defect-spinel Al₂S₃, Mg substituting for Al, reduced coordinates (0, 0.25, 0.2), position 8e by r2SCAN with HSE06 band edges (remark: further charges may be stable) -> transition level above valence band (0/-1) 0.55 eV, transition level below conduction band (0/-1) 2.03 eV
c-Si, complex of Zn on a lattice site and Pt on a lattice site by DFT-HSE06 (remark: at or just beyond a band edge in HSE06) -> transition level above valence band (-1/-2) 1.21 eV, transition level below conduction band (-1/-2) -0.07 eV
orthorhombic GaInN₂ in Pmc2₁, H at an interstitial site, growth conditions most conducive to defect formation by r2SCAN with HSE06 band edges -> formation energy with Fermi level in mid gap 0.69 eV
monoclinic ZnHg₂Te₃ in Cc, (010) surface plane, outermost layer HgTe, subsurface HgTe, from the bulk band edges by DFT-HSE06 -> electron affinity 4.7 eV